DFT results

Q: What does PET-OMat-S (machine-learned potential) give for a neutral nitrogen-site vacancy (V_N) (next to 1 Al and 3 Sc) in ordered Sc₀.₅Al₀.₅N (P3m1) (relative to the pure elements, supercell of 36 atoms)?
A: The ΔEf is 3.41 eV.

Task: estimate the MACE-MPA-0+D3(BJ) (machine-learned potential) result for a neutral selenium-site vacancy (V_Se) (site 1 of 2) in ordered MoS₀.₅SeTe₀.₅ (P3m1) (relative to the pure elements, supercell of 24 atoms).
Answer: ΔEf 2.94 eV

Task: estimate the PET-OMat-S (machine-learned potential) result for a neutral H interstitial in Hf3Ge3N8 (R3) (28-atom cell, from the pure elements).
Answer: ΔEf -0.12 eV

Task: estimate the PET-MAD-S 1.6 (machine-learned potential) result for a neutral tantalum-site vacancy (V_Ta) in Ta₂HfC₃ (Immm) (relative to the pure elements, supercell of 30 atoms).
Answer: ΔEf 5.18 eV

Q: What does PBEsol give for a neutral magnesium-site vacancy (V_Mg) (next to 1 S and 3 Te) in ordered MgS₀.₅Te₀.₅ (P3m1) (relative to the pure elements, supercell of 36 atoms)?
A: The ΔEf is 3.53 eV.

Task: estimate the PBEsol result for neutral antisite phosphorus on the indium sublattice (P_In) (next to 3 N and 1 P) in In₂NP (P3m1) (relative to the pure elements, supercell of 36 atoms).
Answer: ΔEf 1.19 eV

Q: What does WC give for a neutral antimony-site vacancy (V_Sb) in ordered GaSb₀.₂₅As₀.₇₅ (P4̄3m) (relative to the pure elements, supercell of 32 atoms) (remark: doubtful: it includes the strain energy of another functional's geometry)?
A: The ΔEf is 3.03 eV.

Q: What does PBE give for a neutral Ge vacancy (site 4 of 4) in Ge4Si (P-1) (30-atom cell, Ge-rich) (remark: doubtful)?
A: The ΔEf is 2.41 eV.

Q: What does PBE give for a neutral indium-site vacancy (V_In) (next to 1 As and 3 Sb) in In₄BAs₂Sb₃ (Cm) (relative to the pure elements, supercell of 30 atoms) (remark: doubtful: it includes the strain energy of another functional's geometry)?
A: The ΔEf is 0.39 eV.

Q: What does WC give for a neutral O interstitial in TiHfCN (R3m) (28-atom cell, from the pure elements) (remark: doubtful: it includes the strain energy of another functional's geometry)?
A: The ΔEf is 0.48 eV.

Task: estimate the MACE-MPA-0 (machine-learned potential) result for neutral antisite magnesium on the germanium sublattice (Mg_Ge) in ordered MgGe₀.₅Si₀.₅O₃ (R3) (relative to the pure elements, supercell of 40 atoms).
Answer: ΔEf 1.31 eV

Q: What does MACE-MPA-0 (machine-learned potential) give for a neutral Si vacancy (site 3 of 4) in TiSiC2 (P3m1) (48-atom cell, from the pure elements)?
A: The ΔEf is 5.19 eV.